Computed values

formula & symmetry & case & theory & remark & result \\
\hline
Ti5RhPd4 & P4/mmm & V substituting for Ti (site 1 of 3), 1 in 20 & r2SCAN meta-GGA & doubtful & spin polarization around the Fermi energy 2.80 %; total spin magnetic moment of the cell 1.668 Bohr magnetons \\
spinel Mg2VO4 & - & - & r2SCAN meta-GGA & - & spin polarization around the Fermi energy 99.87 %; maximum local spin moment 0.813 Bohr magnetons \\
CoPdNi2 & P4/mmm, no. 123 & (110)-oriented surface, 3.6 Å film & r2SCAN meta-GGA & doubtful & spin polarization around the Fermi energy -70.95 % \\
RhNi3 & Pm-3m, no. 221 & (111)-oriented surface, 8.2 Å film & HSE06 hybrid DFT & - & spin polarization around the Fermi energy -24.71 %; maximum local spin moment 1.197 Bohr magnetons \\
Ru2PtGa3 & - & (010) film, about 13 Å thick ({110} on the underlying cubic axes), with Fe for the outermost Ru & GGA-PBEsol & - & spin polarization around the Fermi energy -53.53 %; maximum local spin moment 2.338 Bohr magnetons \\
Co5Pt2 & C2/m, no. 12 & (100)-oriented surface, 8.0 Å film & GGA-PBEsol & doubtful & spin polarization around the Fermi energy -71.53 % \\
CoCu5Al & R3m & (11-20) surface, 5.1 Å film & GGA-PBEsol & - & spin polarization around the Fermi energy -34.45 %; maximum local spin moment 1.850 Bohr magnetons \\
VMoO5 & P4/n & Br substituting for O (2-fold site), 1 in 20 & GGA-PBEsol & - & spin polarization around the Fermi energy 10.75 %; maximum local spin moment 0.806 Bohr magnetons \\
MnCoPtAl & F-43m, no. 216 & (110)-oriented surface, 6.3 Å film & GGA-PBEsol & doubtful & spin polarization around the Fermi energy -13.19 % \\
CsMnAs & P4/nmm, no. 129 & neutral Mn_As center, 24-atom cell & DFT-LDA & - & spin polarization around the Fermi energy 3.39 %; total spin magnetic moment of the cell 5.337 Bohr magnetons; maximum local spin moment 3.231 Bohr magnetons \\
Ir2Ni5Pt7Ag2 & I-42m, no. 121 & - & HSE03 & - & spin polarization around the Fermi energy -32.33 % \\
Y2TiNbSi2 & P-4m2, no. 115 & neutral Ti_Nb center, 24-atom cell & r2SCAN meta-GGA & doubtful: the cells may be in different spin or electronic states, so their differences needn't come from the stated change & spin polarization around the Fermi energy 17.89 %; total spin magnetic moment of the cell 4.963 Bohr magnetons \\
Ba3Hf2VO9 & P-3m1, no. 164 & neutral Hf_i center, 30-atom cell & HSE06 hybrid DFT & - & spin polarization around the Fermi energy -0.31 %; total spin magnetic moment of the cell 4 Bohr magnetons; maximum local spin moment 1.863 Bohr magnetons \\
CsCl-type DyAl & - & (110)-oriented surface, 5.0 Å film & GGA-PBEsol & - & spin polarization around the Fermi energy -84.29 %; maximum local spin moment 4.664 Bohr magnetons \\
Cu2Ti3CrS8 & R-3m, no. 166 & Sb_S center (next to 1 Cu and 3 Ti), 1 in 16 & DFT-LDA & not the ground state; doubtful & spin polarization around the Fermi energy 5.50 %; total spin magnetic moment of the cell 5.759 Bohr magnetons \\
Ac4CoCl5 & C2/m, no. 12 & neutral Ac_i center, 30-atom cell & r2SCAN meta-GGA & doubtful & spin polarization around the Fermi energy 11.78 %; total spin magnetic moment of the cell 1.008 Bohr magnetons; maximum local spin moment 0.574 Bohr magnetons \\
Sc4FeCo3 & I4/mmm, no. 139 & (100)-oriented surface, 8.7 Å film & GGA-PBEsol & doubtful & spin polarization around the Fermi energy -37.66 % \\
GdRu4Sn6 & I-42m, no. 121 & Sb_Sn center (site 1 of 2), 16.7% Sb & r2SCAN meta-GGA & - & spin polarization around the Fermi energy -4.42 %; total spin magnetic moment of the cell 7 Bohr magnetons; maximum local spin moment 6.812 Bohr magnetons \\
NaCrF6 & Fm-3m, no. 225 & Ca_Na center, 1 in 4 & v2-sregTM & - & spin polarization around the Fermi energy 100 %; total spin magnetic moment of the cell 5 Bohr magnetons; maximum local spin moment 1.295 Bohr magnetons \\
Ir3Co4Pt & P4mm, no. 99 & (110)-oriented surface, 3.7 Å film & HSE06 hybrid DFT & - & spin polarization around the Fermi energy -31.63 %; maximum local spin moment 2.346 Bohr magnetons \\
Ba2CuZn & P63/mmc, no. 194 & Fe_Cu center, 1 in 8 & HSE06 hybrid DFT & doubtful & spin polarization around the Fermi energy -1.16 %; total spin magnetic moment of the cell 2.868 Bohr magnetons \\
Ta2CrFe & Pm-3m & - & r2SCAN meta-GGA & doubtful: the run may have ended in a false, metastable or unconverged electronic or spin state & spin polarization around the Fermi energy 8.06 %; maximum local spin moment 1.522 Bohr magnetons \\
ZrNb2MoS8 & Pmm2, no. 25 & - & rVV10 & - & spin polarization around the Fermi energy 12.39 %; shear modulus (VRH average) 22.13 GPa; Hill Young's modulus EH 57.84 GPa; maximum zone-centre phonon frequency ω_max of the modelled cell 371.1 cm⁻¹; maximum local spin moment 0.409 Bohr magnetons; νH 0.307 \\
Sc2MnGe2 & P4/mbm & (100) surface, 6.5 Å film & HSE06 hybrid DFT & not the ground state; doubtful & spin polarization around the Fermi energy 37.15 % \\